DFT results

Task: estimate the DFT (r2SCAN) result for hexagonal Lu6NiCu5Si6 (space group P-62m).
Answer: integrated solar absorptance A_sol of an optically flat surface 42 %, plasmonic figure of merit −ε′/ε″ at 633 nm 0.60, reflectance at 633 nm 63 %, reflectivity difference ΔR between polarisations at λ = 633 nm 11 points and ratio of the second-largest to the largest principal plasma energy 1

Q: What does DFT (r2SCAN) give for rhombohedral cesium trifluorostannate (space group R3c) (remark: without LO-TO splitting)?
A: The maximum zone-center phonon frequency (no LO-TO splitting) is 479 1/cm.